DFT results

At the r2SCAN-L level, V$_{\mathrm{Ta}}$ (q = 0) (site 2 of 2) in Nb$_{2}$Ta$_{4}$HfC$_{7}$ (C2/m, No. 12) (28-atom cell, μ$_{i}$ = μ$_{i}$(pure element)) (remark: doubtful: it includes the strain energy of another functional's geometry) shows a formation energy of 4.00 eV.
According to DFT-LDA, a neutral In vacancy (site 3 of 4) in In4Ga3AlAs8 (Pm) (32-atom cell, from the pure elements) (remark: doubtful: it includes the strain energy of another functional's geometry) has a formation energy of 3.60 eV.
At the r²SCAN level, Hf$_{\mathrm{Ni}}$ (q = 0) (14-fold site) in Ni$_{3}$HfGe$_{2}$ (P6$_{3}$/mmc, No. 194) (36-atom cell, μ$_{i}$ = μ$_{i}$(pure element)) shows a formation energy of 0.51 eV.
At the vdW-DF3-opt1 level, Y$_{\mathrm{Bi}}$ (q = 0) in Bi$_{2}$AuY (P4/mmm, No. 123) (32-atom cell, μ$_{i}$ = μ$_{i}$(pure element)) shows a formation energy of -1.54 eV.
According to PET-OMat-S (machine-learned potential), V$_{\mathrm{Ag}}$ (q = 0) (14-fold site) in Ag$_{3}$Au$_{2}$Mg$_{4}$ (P$\bar{3}$m1, No. 164) (36-atom cell, μ$_{i}$ = μ$_{i}$(pure element)) has a formation energy of 0.56 eV.
At the r²SCAN level, V$_{\mathrm{Ga}}$ (q = 0) (site 5 of 8) in a sheet of Ga$_{4}$Te$_{2}$SeS (32-atom cell, μ$_{i}$ = μ$_{i}$(pure element)) shows a formation energy of 2.56 eV.
According to MACE-MPA-0 (machine-learned potential), P$_{\mathrm{In}}$ (q = 0) in AlGa$_{2}$InP$_{4}$ (Pmm2, No. 25) (32-atom cell, μ$_{i}$ = μ$_{i}$(pure element)) has a formation energy of 1.76 eV.
According to SevenNet-0 (machine-learned potential), V$_{\mathrm{Ni}}$ (q = 0) in Ni$_{3}$Fe$_{2}$Ca (P6/mmm, No. 191) (36-atom cell, μ$_{i}$ = μ$_{i}$(pure element)) has a formation energy of 1.80 eV.
At the r²SCAN level, V$_{\mathrm{Cu}}$ (q = 0) (8-fold site) in Cu$_{5}$Mg (P6/mmm, No. 191) (36-atom cell, Cu-rich growth conditions) shows a formation energy of 0.99 eV.
According to SG4, a neutral Zn-on-Au antisite in Y2AuZn (Fm-3m) (32-atom cell, from the pure elements) (remark: doubtful: it includes the strain energy of another functional's geometry) has a formation energy of 0.90 eV.
According to r²SCAN, a neutral Cu-on-Zn antisite in Cu2ZnO4 (C2/c) (28-atom cell, from the pure elements) has a formation energy of 1.93 eV.
At the r2SCAN+rVV10 level, V$_{\mathrm{Nb}}$ (q = 0) in CoNbTe$_{2}$ (P3m1, No. 156) (36-atom cell, μ$_{i}$ = μ$_{i}$(pure element)) shows a formation energy of 2.67 eV.
According to r²SCAN, a neutral Fe vacancy in TaFe2Pb3O9 (P-3m1) (30-atom cell, from the pure elements) (remark: doubtful) has a formation energy of 5.45 eV.
At the optB88-vdW level, V$_{\mathrm{Ca}}$ (q = 0) in Al$_{2}$AuPtCa (P4/nmm, No. 129) (30-atom cell, μ$_{i}$ = μ$_{i}$(pure element)) (remark: doubtful: it includes the strain energy of another functional's geometry) shows a formation energy of 3.11 eV.
According to GGA-PBEsol, a neutral Ir vacancy in W3Mo3RuIr (R3) (32-atom cell, from the pure elements) has a formation energy of 3.87 eV.
According to r²SCAN, Te$_{\mathrm{i}}$ (q = 0) in RbTe (Pbam, No. 55) (32-atom cell, Te-rich growth conditions) has a formation energy of 0.79 eV.
According to HSE, a neutral Ga-on-La antisite in La2Rh4GaSn3 (P-4m2) (30-atom cell, from the pure elements) (remark: doubtful: it includes the strain energy of another functional's geometry) has a formation energy of 2.53 eV.
At the r2SCAN+D3(BJ) level, a neutral Ga vacancy (site 4 of 5) in In3Ga5N8 (Pm) (32-atom cell, from the pure elements) shows a formation energy of 7.49 eV.
At the r2SCAN+SOC level, V$_{\mathrm{Ga}}$ (q = 0) in Ga$_{2}$Mg (Fd$\bar{3}$m, No. 227) (48-atom cell, Ga-rich growth conditions) (remark: doubtful) shows a formation energy of -0.33 eV.
According to PET-MAD-S 1.6 (machine-learned potential), V$_{\mathrm{Zn}}$ (q = 0) (site 3 of 3) in Zn$_{3}$Pd (C2/m, No. 12) (32-atom cell, Pd-rich growth conditions) has a formation energy of 0.25 eV.
At the AM05 level, a neutral Ga-on-B antisite in Ga4BAs5 (I-4) (40-atom cell, from the pure elements) (remark: doubtful: it includes the strain energy of another functional's geometry) shows a formation energy of -0.49 eV.
According to GGA-PBEsol, Ge$_{\mathrm{i}}$ (q = 0) in Sn$_{2}$Ge$_{3}$ (I4$_{1}$, No. 80) (30-atom cell, Sn-rich growth conditions) has a formation energy of 2.28 eV.
According to MACE-MPA-0 (machine-learned potential), Ni$_{\mathrm{Ru}}$ (q = 0) in GaNiRuMg (F$\bar{4}$3m, No. 216) (32-atom cell, μ$_{i}$ = μ$_{i}$(pure element)) has a formation energy of -0.33 eV.
According to PET-MAD-S 1.6 (machine-learned potential), V$_{\mathrm{La}}$ (q = 0) (14-fold site) in La$_{5}$Si$_{3}$O (Fmmm, No. 69) (36-atom cell, μ$_{i}$ = μ$_{i}$(pure element)) has a formation energy of 1.06 eV.
According to PET-OMat-S+D3(BJ) (machine-learned potential), V$_{\mathrm{S}}$ (q = 0) in La$_{3}$SO$_{3}$ (R$\bar{3}$, No. 148) (28-atom cell, μ$_{i}$ = μ$_{i}$(pure element)) has a formation energy of 5.11 eV.
At the r2SCAN+D3(BJ)-ATM level, a neutral Hg interstitial in Hg5ZnS6 (P3m1) (36-atom cell, from the pure elements) shows a formation energy of 1.39 eV.
According to SevenNet-l3i5 (machine-learned potential), Ge$_{\mathrm{Al}}$ (q = 0) in Al$_{3}$RhLa$_{3}$Ge$_{2}$ (P31m, No. 157) (27-atom cell, μ$_{i}$ = μ$_{i}$(pure element)) has a formation energy of 0.09 eV.
According to HSE, In$_{\mathrm{P}}$ (q = 0) (site 1 of 2) in Ga$_{2}$In$_{2}$P$_{3}$As (Amm2, No. 38) (32-atom cell, μ$_{i}$ = μ$_{i}$(pure element)) (remark: doubtful: it includes the strain energy of another functional's geometry) has a formation energy of 2.93 eV.
According to MACE-MPA-0 (machine-learned potential), a neutral Mo-on-Ta antisite (site 1 of 2) in Ta2W2MoSi10 (Fmm2) (45-atom cell, from the pure elements) has a formation energy of -0.34 eV.
According to HSE, V$_{\mathrm{Al}}$ (q = 0) (next to 6 Al, 3 Cr and 3 Ti) in Al$_{2}$CrTi$_{3}$C$_{2}$ (P3m1, No. 156) (32-atom cell, μ$_{i}$ = μ$_{i}$(pure element)) (remark: doubtful: it includes the strain energy of another functional's geometry) has a formation energy of 0.60 eV.
According to DFT-LDA, a neutral As vacancy (4-fold site) in Ca3Cu2Mn2As4 (P-3m1) (33-atom cell, from the pure elements) (remark: doubtful: it includes the strain energy of another functional's geometry) has a formation energy of 4.08 eV.
At the PET-OMat-S (machine-learned potential) level, Ga$_{\mathrm{Pt}}$ (q = 0) in GaPt$_{2}$Fe (I4/mmm, No. 139) (32-atom cell, μ$_{i}$ = μ$_{i}$(pure element)) shows a formation energy of 0.99 eV.